crystal & space group & theory & calculated energy band gap [eV] \\
\hline
Be1 Cd4 Se3 Te2 & Imm2 & DD-r2SCANH & 1.7 \\
Nb3 W2 & Fmmm & HSE06 hybrid DFT & 0.0 \\